{"formula": "substitutional N on the O site plus added H near the a-SiO2/a-InGaZnO4 heterointerface (interface model 2)", "case": "6.4 Å into the amorphous InGaZnO4 from interface 1", "xc": "hybrid DFT (HSE06)", "remark": "one site in one model; a metastable level; the glass itself may hold the carrier; the defect moves or rebonds away from this site; an unsure charge correction; its depth differs with its charge; this method missed its lab check", "(+4/+2) charge transition level above the a-InGaZnO4 VBM [eV]": 2.12}